First-principles data

At the PET-MAD-S 1.6+D3(BJ) (machine-learned potential) level, SbP5 (space group #8) shows a formation energy of 0.08 eV per atom.

According to BLYP, TiGeO4 (space group #113) has a formation energy of -2.33 eV per atom.

At the r2SCAN level, Cu5AuAs2 (space group #139) shows a formation energy of 0.46 eV per atom.

At the PBEsol level, LaY2Cu3O6 (space group #12) shows a formation energy of -2.37 eV per atom.

At the SevenNet-0 (machine-learned potential) level, LuCoSi (space group #129) shows a formation energy of -0.80 eV per atom.

According to LDA, MgZrCuAg (space group #216) has a formation energy of -0.16 eV per atom.

According to HSE06+D3(BJ), Zr2SnPtSe4Te4 (space group Cm) has a formation energy of -0.78 eV per atom.

According to r2SCAN, HfZrAuAg (space group #99) has a formation energy of -0.37 eV per atom.

At the PBEsol level, LaY2NC2 (space group #164) shows a formation energy of -0.41 eV per atom.

According to HSE06, AgCuIn2Se4 (space group #121) (remark: doubtful: it includes the strain energy of another functional's geometry) has a formation energy of -0.56 eV per atom.

According to HSE06, ordered Ga0.5Al1.5NSb (space group #35) has a formation energy of -0.33 eV per atom.

At the PET-OMat-S (machine-learned potential) level, Ta2VMoGa2 (space group P-4m2) shows a formation energy of -0.18 eV per atom.

At the TPSS level, Cs2MgC2O6 (space group R-3m) (remark: doubtful: it includes the strain energy of another functional's geometry) shows a formation energy of -1.85 eV per atom.

At the PBEsol level, BeZnO2 (space group #122) shows a formation energy of -2.11 eV per atom.

At the PBEsol level, CuGaAl2 (space group #63) shows a formation energy of -0.07 eV per atom.

According to PBEsol, Au2CaSnS3Te (space group Cm) has a formation energy of -0.53 eV per atom.

According to PET-OMat-S (machine-learned potential), HfS (space group #194) has a formation energy of -1.42 eV per atom.

According to r2SCAN, K2MgGeS4 (space group #121) has a formation energy of -1.25 eV per atom.

According to PET-OMAD-S (machine-learned potential), HfNbN (space group #65) has a formation energy of -1.20 eV per atom.

According to vdW-DF2, PtAsO2F6 (space group #65) has a formation energy of -1.20 eV per atom.

According to r2SCAN, ordered Mg0.5Zn0.5S (space group #122) has a formation energy of -1.32 eV per atom.

At the PBEsol level, RuPtP (space group #216) shows a formation energy of -0.52 eV per atom.

According to PBEsol, t-ZrO2 (remark: doubtful: two programs disagree under PBEsol) has a formation energy of -3.54 eV per atom. When ZrO2 (phase not stated) is measured, the formation enthalpy is -1100.8 kJ/mol, or -3.803 eV/atom (298 K).

At the HSE06 level, NiB (space group Cmcm) (remark: doubtful: it includes the strain energy of another functional's geometry) shows a formation energy of -0.24 eV per atom. When it is measured, the formation enthalpy is -46.4 kJ/mol (orthorhombic, 298 K).